Simulation summary

compound, symmetry, system, method, net spin moment [μB per atom]
Ti2VS3Se3, Cm, -, rev-vdW-DF2, 0.14
Li2GaMnSe4, P2/m, spins alternating (001) planes, r2SCAN, 0.00
Mn5Ga2C3, "R-3m, No. 166", -, r2SCAN, 1.14
MnAl2, P4/mmm, -, SCAN, 0.61